Calculated properties

| compound | space group | theory | remark | formation energy [eV/atom] |
|---|---|---|---|---|
| mercury copper oxide HgCu<sub>3</sub>O<sub>2</sub> | P2 | DFT (r2SCAN) | - | -0.38 |
| GaAlNP | Pmn21 | DFT (r2SCAN) | - | -0.55 |
| zirconium niobium carbide ZrNbC | P-62m | DFT (PBEsol) | - | -0.15 |
| AgAsCO | P2<sub>1</sub>/m | rVV10 | - | -0.08 |
| LaZn3In | I4mm | optB88-vdW | - | -0.34 |
| sodium lanthanum hafnium oxide NaLaHf<sub>2</sub>O<sub>6</sub> | R3 | MS1 | - | -3.40 |
| YCu3Ge | P4mm | AM05 | - | -0.33 |
| CaLaPtCu intermetallic | Amm2 | DFT (PBEsol) | - | -0.60 |
| Mg<sub>3</sub>Hf<sub>2</sub>ZrPd<sub>6</sub> intermetallic | Immm | rev-vdW-DF2 | doubtful: it includes the strain energy of another functional's geometry | -0.71 |
| Ti<sub>2</sub>AgAl<sub>3</sub> intermetallic | Cmmm | DFT (PBEsol) | - | -0.37 |
| ordered Sn<sub>0.125</sub>Ge<sub>0.75</sub>Si<sub>0.125</sub> | P3m1 | PET-OMat-S (machine-learned potential) | - | 0.05 |
| CaLaAu2 | Fm-3m | SevenNet-0 (machine-learned potential) | - | -0.83 |